At the PBEsol ΔSCF on r²SCAN geometries level, the point defect La_Zr in ordered Hf0.5Zr0.5O2 (Pc) (polar orthorhombic phase, Hf and Zr in alternate (001) planes, charge -1, atom: Hf with 7 O at 2.01 to 2.32 Å, 3.7 Å from the defect) (remark: such values missed their lab check, which had only other elements; the frozen core may make Hf's shifts 10 to 20% too large) shows a binding-energy shift of the Hf 4f photoemission peak from its position in the defect-free material of -0.28 eV.
At the PBEsol ΔSCF on HSE06 geometries level, a Hf atom (bonded to 6 O at 2.01 to 2.40 Å; 2.3 Å from the defect's centre; 4.8 Å into the amorphous HfO2 from the interface) at an O vacancy (charge +2; 3.1 Å into the amorphous HfO2 from the interface) in a stack of amorphous HfO2 on amorphous Al2O3 (remark: atoms' shifts narrowly missed their lab check; one small model of the interface; the frozen core made Hf's shifts 21% too large in test molecules) shows a Hf 4f core-level shift relative to the same atom in the defect-free structure of 0.58 eV, an initial-state component of the Hf 4f CLS vs. the same atom in the defect-free cell of 0.61 eV and a final-state (screening) contribution to the Hf 4f binding energy shift relative to the same atom in the defect-free structure of -0.03 eV.
According to PBEsol ΔSCF on r²SCAN geometries, a Hf atom (bonded to 5 O at 1.88 to 2.15 Å; bonded to the added O; 3.4 Å into the amorphous HfO2 from the electrode's outer plane) at interstitial O (4.3 Å into the amorphous HfO2 from the electrode's outer plane) in a stack of amorphous HfO2 layer between (001)-oriented TiN electrodes with an additional 5.2 oxygen atoms per square nanometre (remark: atoms' shifts narrowly missed their lab check; one small model of the interface; the stack has a lower, rebuilt form; includes a wider rearrangement of the stack; atoms move off their sites; the frozen core made Hf's shifts 21% too large in test molecules) has a Hf 4f core-level shift relative to the same atom in the defect-free structure of -0.61 eV, an initial-state component of the Hf 4f CLS vs. the same atom in the defect-free cell of -0.71 eV and a final-state (screening) contribution to the Hf 4f binding energy shift relative to the same atom in the defect-free structure of 0.10 eV.
According to HSE06 ΔSCF on r²SCAN geometries, the point defect C_O in monoclinic HfO2 (charge -2, on the O site with 4 Hf at 2.14 to 2.25 Å, atom: Hf with 6 O at 2.08 to 2.31 Å and 1 C at 2.10 Å, 2.1 Å from the defect) (remark: such values missed their lab check, which had only other elements; the frozen core may make Hf's shifts 10 to 20% too large) has a binding-energy shift of the Hf 4f photoemission peak from its position in the defect-free material of -1.52 eV.
According to r²SCAN ΔSCF on HSE06 geometries, a Hf atom (bonded to 5 O at 1.97 to 2.17 Å; 2.3 Å from the defect's centre; 1.2 Å into the monoclinic HfO2 from the interface) at an O vacancy (charge +2; 0.5 Å into the monoclinic HfO2 from the interface) in a stack of interface model of monoclinic HfO2(001) on a-SiO2 (remark: atoms' shifts narrowly missed their lab check; one small model of the interface; atoms move off their sites; the frozen core made Hf's shifts 21% too large in test molecules) has a Hf 4f core-level shift relative to the same atom in the defect-free structure of 0.74 eV.
According to r²SCAN ΔSCF on HSE06 geometries, a Hf atom (bonded to 5 O at 1.90 to 2.10 Å; 4.5 Å from the defect's centre; 1.6 Å into the amorphous HfO2 from the interface) at an O vacancy with added H (charge +3; 0.3 Å into the amorphous HfO2 from the interface) in a stack of amorphous HfO2 on amorphous In3GaZn2O8 (remark: atoms' shifts narrowly missed their lab check; one small model of the interface; includes a wider rearrangement of the stack; atoms move off their sites; the passivant doesn't stay bonded at the defect; the frozen core made Hf's shifts 21% too large in test molecules) has a Hf 4f binding energy shift relative to the average inside the defect-free amorphous HfO2 of 0.43 eV.